The reaction Si-H + NH3 → Si-NH2 + H2 of one molecule with one Si-H bond in hydrogenated amorphous SiCN with 21 atomic percent hydrogen (simulated as Si₄₆N₃₂C₂₆H₂₈) (attack at Si bearing 1 H and 3 N, leaving H attached to 1 Si, at one 1.49 Å bond selected for a low-energy TS) was studied in r²SCAN on r²SCAN+rVV10 geometries (remark: not checked against measurements; the glass is a bond-switching model; this glass's gap and easiest reactions may be those of defects), where its energy of the molecule beside the bond before it reacts (relative to the free gas and the empty glass) equals -0.25 eV.
Within r²SCAN on r²SCAN+rVV10 geometries, the reaction Si-C + H2S → Si-SH + H-C of one molecule with one Si-C bond in hydrogenated amorphous SiCN with 39 atomic percent hydrogen (simulated as Si₃₆N₂₂C₂₈H₅₄) (one bond selected for low E_TS, r = 1.92 Å, θ(Si–C–X) = 93°/102°/146°, nearest neighbors of attacked Si: 2 N and 2 C, of leaving C: 1 H and 3 Si) (remark: not checked against measurements; the glass is a bond-switching model) is found to have an energy of the molecule beside the bond before it reacts (relative to the free gas and the empty glass) of -0.19 eV.
The reaction Si-N + H2O → Si-OH + H-N of one molecule with one Si-N bond in amorphous Si2N2O (at one 1.75 Å bond picked as typical, with the attacked Si bonded to 4 N, and the leaving N to 3 Si at angles of 90° and 151° to the bond) was studied in PBE0-D3(BJ) on r²SCAN+rVV10 geometries (remark: not checked against measurements; a learned potential made the glass; other bonds change too), where its energy of the molecule beside the bond before it reacts (relative to the free gas and the empty glass) equals 0.04 eV.
Within PBE0-D3(BJ) on r²SCAN+rVV10 geometries, the reaction Si-O + H2S → Si-SH + H-O of one molecule with one Si-O bond in OSG network (SiCOH) of composition Si₂₇C₁₈O₄₅H₅₄ with 1.5 silicon atoms per CH3 group (at one 1.64 Å bond selected for a low product energy, attacked Si coordinated by 3 O and 1 C, leaving O by 2 Si, Si–O–Si angle 134°) (remark: not checked against measurements; the glass is a bond-switching model; includes a lasting rearrangement of the glass) is found to have an energy of the molecule beside the bond before it reacts (relative to the free gas and the empty glass) of -0.16 eV.
Within rev-vdW-DF2 on r²SCAN+rVV10 geometries, the reaction Si-C + NH3 → Si-NH2 + H-C of one molecule with one Si-C bond in non-crystalline SiBCN with 8 atom % H (represented by Si₂₈B₂₄N₅₄C₈H₁₀) (for one representative 1.81 Å Si–C bond, attacked Si coordinated by 2 N and 2 C, leaving C by 2 B and 2 Si, at 81°, 104° and 132° to the breaking bond) (remark: not checked against measurements; the glass is a bond-switching model; this glass's gap and easiest reactions may be those of defects) is found to have an energy of the molecule beside the bond before it reacts (relative to the free gas and the empty glass) of -0.71 eV.
Within rev-vdW-DF2 on r²SCAN+rVV10 geometries, the reaction Hf-O + NH3 → Hf-NH2 + H-O of one molecule with one Hf-O bond in amorphous HfSiO4 (at one 1.97 Å bond picked for a low transition state and for a low product, with the attacked Hf bonded to 6 O, and the leaving O to 2 Hf at an angle of 107° to the bond) (remark: not checked against measurements; a learned potential made the glass; other bonds change too; the search is unsure in glasses with a metal) is found to have an energy of the molecule beside the bond before it reacts (relative to the free gas and the empty glass) of -1.51 eV.
The reaction Si-O + NH3 → Si-NH2 + H-O of one molecule with one Si-O bond in glassy phosphosilicate network of composition Si₃₂P₄O₇₄ with 0.125 P atoms per Si (one bond chosen as representative, 1.61 Å long, coordination 4 O at the attacked Si and 2 Si at the leaving O, angle at that O 156°) was studied in r²SCAN on r²SCAN+rVV10 geometries (remark: not checked against measurements; the glass is a bond-switching model), where its energy of the molecule beside the bond before it reacts (relative to the free gas and the empty glass) equals 0.05 eV.
Within rev-vdW-DF2 on r²SCAN+rVV10 geometries, the reaction Hf-O + CH3OH → Hf-OCH3 + H-O of one molecule with one Hf-O bond in HfO₂ in the amorphous state (representative scissile bond of 2.2 Å, attacked Hf center 8-fold coordinated by O, departing O 3-fold by Hf, angled 103° and 144° from that bond) (remark: not checked against measurements; a learned potential made the glass; other bonds change too; the search is unsure in glasses with a metal) is found to have an energy of the molecule beside the bond before it reacts (relative to the free gas and the empty glass) of 2.59 eV.
Within r²SCAN+rVV10, the reaction Si-C + NH3 → Si-NH2 + H-C of one molecule with one Si-C bond in organosilicate glass (SiCOH) with 25% of its bridges as Si-CH₂-Si (Si₃₂C₁₆O₄₈H₃₂ model) (for one representative 1.85 Å Si–C bond, attacked Si coordinated by 2 O and 2 C, leaving C by 2 H and 2 Si, at 110°, 110° and 111° to the breaking bond) (remark: not checked against measurements; the glass is a bond-switching model) is found to have an energy of the molecule beside the bond before it reacts (relative to the free gas and the empty glass) of -0.51 eV.
The reaction Si-C + H2O → Si-OH + H-C of one molecule with one Si-C bond in amorphous silicon oxycarbide with 9% C and no H (modelled as Si42C10O64) (at one 1.89 Å bond picked as typical, with the attacked Si bonded to 3 O and 1 C, and the leaving C to 4 Si at angles of 107°, 114° and 117° to the bond) was studied in r²SCAN+rVV10 (remark: not checked against measurements; the glass is a bond-switching model), where its energy of the molecule beside the bond before it reacts (relative to the free gas and the empty glass) equals -0.20 eV.
Within PBE0-D3(BJ) on r²SCAN+rVV10 geometries, the reaction Si-CH3 + HCl → Si-Cl + CH4 of one molecule with one Si-CH3 bond in carbon-doped oxide (SiCOH) with one CH3 for every three Si (amorphous Si₃₀C₁₀O₅₅H₃₀ model) (one bond selected for low E_TS, r = 1.84 Å, θ(Si–C–X) = 111°/111°/111°, nearest neighbors of attacked Si: 3 O and 1 C, of leaving C: 3 H and 1 Si) (remark: not checked against measurements; the glass is a bond-switching model) is found to have an energy of the molecule beside the bond before it reacts (relative to the free gas and the empty glass) of -0.43 eV.
Within rev-vdW-DF2 on r²SCAN+rVV10 geometries, the reaction In-O + H2O → In-OH + H-O of one molecule with one In-O bond in amorphous InGaZnO4 (at one 2.13 Å bond picked for a low transition state, with the attacked In bonded to 5 O, and the leaving O to 1 Ga and 2 In at angles of 94° and 120° to the bond) (remark: not checked against measurements; a learned potential made the glass; other bonds change too; the search is unsure in glasses with a metal) is found to have an energy of the molecule beside the bond before it reacts (relative to the free gas and the empty glass) of -0.62 eV.
Within r²SCAN on r²SCAN+rVV10 geometries, the reaction Se-Se + HF → Se-F + H-Se of one molecule with one Se-Se bond in GeSe₂ in the amorphous state (at one 2.41 Å bond picked for a low transition state and for a low product, with the attacked Se bonded to 1 Ge and 1 Se, and the leaving Se to 1 Ge and 1 Se at an angle of 86° to the bond) (remark: not checked against measurements; a learned potential made the glass) is found to have an energy of the molecule beside the bond before it reacts (relative to the free gas and the empty glass) of -0.41 eV.
The reaction Nb-O + H2O → Nb-OH + H-O of one molecule with one Nb-O bond in Nb₂O₅ in the amorphous state (one bond chosen as representative, 1.91 Å long, coordination 5 O at the attacked Nb and 2 Nb at the leaving O, angle at that O 151°) was studied in PBE0-D3(BJ) on r²SCAN+rVV10 geometries (remark: not checked against measurements; a learned potential made the glass; other bonds change too; the search is unsure in glasses with a metal), where its energy of the molecule beside the bond before it reacts (relative to the free gas and the empty glass) equals -0.83 eV.
The reaction Si-O + HCl → Si-Cl + H-O of one molecule with one Si-O bond in fluorine-doped silicate glass (SiOF) with 7 at% F (Si₃₆F₈O₆₈ supercell) (at one 1.62 Å bond picked for a low product, with the attacked Si bonded to 1 F and 3 O, and the leaving O to 2 Si at an angle of 135° to the bond) was studied in rev-vdW-DF2 on r²SCAN+rVV10 geometries (remark: not checked against measurements; the glass is a bond-switching model), where its energy of the molecule beside the bond before it reacts (relative to the free gas and the empty glass) equals -0.36 eV.
The reaction Si-Si + H2O → Si-OH + H-Si of one molecule with one Si-Si bond in a-SiC:H with 42 at.% H (modeled as Si₄₀C₄₄H₆₀) (one typical site, d(Si–Si) = 2.31 Å, attacked Si coordination 1 H + 2 C + 1 Si, leaving Si coordination 2 C + 2 Si, angles to the bond at the leaving atom 103°, 113°, 114°) was studied in rev-vdW-DF2 on r²SCAN+rVV10 geometries (remark: not checked against measurements; the glass is a bond-switching model), where its energy of the molecule beside the bond before it reacts (relative to the free gas and the empty glass) equals -0.17 eV.
The reaction Si-O + NH3 → Si-NH2 + H-O of one molecule with one Si-O bond in borophosphosilicate glass (BPSG) with 3 B and 2 P atoms per 14 Si atoms (Si₂₈B₆P₄O₇₅ cell) (one bond chosen as representative, 1.61 Å long, coordination 4 O at the attacked Si and 2 Si at the leaving O, angle at that O 150°) was studied in PBE0-D3(BJ) on r²SCAN+rVV10 geometries (remark: not checked against measurements; the glass is a bond-switching model; other bonds change too), where its energy of the molecule beside the bond before it reacts (relative to the free gas and the empty glass) equals -0.38 eV.
The reaction Si-N + H2O → Si-OH + H-N of one molecule with one Si-N bond in a-SiN:H ([H] = 20 at.%, cell composition Si₄₄N₆₂H₂₆) (representative scissile bond of 1.71 Å, attacked Si center 4-fold coordinated by N, departing N 3-fold by Si, angled 111° and 131° from that bond) was studied in r²SCAN+rVV10 (remark: not checked against measurements; the glass is a bond-switching model), where its energy of the molecule beside the bond before it reacts (relative to the free gas and the empty glass) equals 0.41 eV.
The reaction Si-Si + H2 → Si-H + H-Si of one molecule with one Si-Si bond in a-Si:H with 10 at.% H (H₁₂Si₁₀₈ model) (one bond picked for low E_TS, r = 2.34 Å, attacked Si coordination: 4 Si, leaving Si coordination: 4 Si at 93°/104°/139° to the bond) was studied in rev-vdW-DF2 on r²SCAN+rVV10 geometries (remark: not checked against measurements; a learned potential made the glass; some cells of the glass have a lower form), where its energy of the molecule beside the bond before it reacts (relative to the free gas and the empty glass) equals 0.25 eV.
Within PBE0-D3(BJ) on r²SCAN+rVV10 geometries, the reaction C=C + HF → C(F)-CH of one molecule with one C=C bond in a-C:H with a hydrogen content of 36 at.% (simulation cell C₉₆H₅₄) (at one 1.34 Å bond picked as typical, with the attacked C bonded to 3 C, and the double bond's other C to 1 H and 2 C at angles of 118° and 118° to the bond) (remark: not checked against measurements; the glass is a bond-switching model) is found to have an energy of the molecule beside the bond before it reacts (relative to the free gas and the empty glass) of 1.17 eV.
The reaction Hf-N + NH3 → Hf-NH2 + H-N of one molecule with one Hf-N bond in amorphous Hf2Si2O5N2 (at one 2.01 Å bond picked for a low transition state and for a low product, with the attacked Hf bonded to 4 O and 2 N, and the leaving N to 2 Si and 1 Hf at angles of 121° and 138° to the bond) was studied in rev-vdW-DF2 on r²SCAN+rVV10 geometries (remark: not checked against measurements; a learned potential made the glass; other bonds change too; the search is unsure in glasses with a metal), where its energy of the molecule beside the bond before it reacts (relative to the free gas and the empty glass) equals -1.25 eV.
The reaction Y-O + H2O → Y-OH + H-O of one molecule with one Y-O bond in amorphous Y2Si2O7 (at one 2.37 Å bond picked as typical, with the attacked Y bonded to 7 O, and the leaving O to 1 Si and 2 Y at angles of 87° and 129° to the bond) was studied in rev-vdW-DF2 on r²SCAN+rVV10 geometries (remark: not checked against measurements; a learned potential made the glass; other bonds change too; the search is unsure in glasses with a metal), where its energy of the molecule beside the bond before it reacts (relative to the free gas and the empty glass) equals 0.98 eV.
Within r²SCAN on r²SCAN+rVV10 geometries, the reaction Si-O + HF → Si-F + H-O of one molecule with one Si-O bond in SiO₂ (amorphous, Si:OH = 6:1, model formula Si₃₆O₇₅H₆) (one bond chosen as representative, 1.62 Å long, coordination 4 O at the attacked Si and 2 Si at the leaving O, angle at that O 131°) (remark: not checked against measurements; the glass is a bond-switching model) is found to have an energy of the molecule beside the bond before it reacts (relative to the free gas and the empty glass) of 0.33 eV.
The reaction Si-O + NH3 → Si-NH2 + H-O of one molecule with one Si-O bond in low-k organosilicate glass (SiCOH) with a 1:1 CH3:Si ratio (Si₂₂C₂₂O₃₃H₆₆ supercell) (attack on Si bonded to 3 O and 1 C, cleaving one typical 1.62 Å bond to O that bridges 2 Si at 150°) was studied in PBE0-D3(BJ) on r²SCAN+rVV10 geometries (remark: not checked against measurements; the glass is a bond-switching model), where its energy of the molecule beside the bond before it reacts (relative to the free gas and the empty glass) equals -0.15 eV.
Within PBE0-D3(BJ) on r²SCAN+rVV10 geometries, the reaction Al-O + CH3OH → Al-OCH3 + H-O of one molecule with one Al-O bond in Al₂O₃ in the amorphous state (single representative site, r(Al–O) = 1.81 Å, 4 O on the attacked Al, 4 Al on the leaving O, angles to the bond 105°/106°/109°) (remark: not checked against measurements; a learned potential made the glass; other bonds change too; the search is unsure in glasses with a metal; includes a lasting rearrangement of the glass) is found to have an energy of the molecule beside the bond before it reacts (relative to the free gas and the empty glass) of 3.54 eV.
Within PBE0-D3(BJ) on r²SCAN+rVV10 geometries, the reaction Al-O + H2O → Al-OH + H-O of one molecule with one Al-O bond in amorphous HfAl2O5 (at one 1.77 Å bond picked as typical, with the attacked Al bonded to 4 O, and the leaving O to 2 Al and 1 Hf at angles of 113° and 142° to the bond) (remark: not checked against measurements; a learned potential made the glass; other bonds change too; the search is unsure in glasses with a metal) is found to have an energy of the molecule beside the bond before it reacts (relative to the free gas and the empty glass) of 0.45 eV.
Within r²SCAN+rVV10, the reaction Si-O + H2O → Si-OH + H-O of one molecule with one Si-O bond in non-crystalline SiOCN with 11 atom % H (represented by Si₄₀O₄₀N₁₈C₁₀H₁₄) (one representative bond, r = 1.66 Å, attacked atom Si (neighbors O ×2, N ×1, C ×1), leaving atom O (neighbors Si ×2, bond angle 120°)) (remark: not checked against measurements; the glass is a bond-switching model) is found to have an energy of the molecule beside the bond before it reacts (relative to the free gas and the empty glass) of -0.51 eV.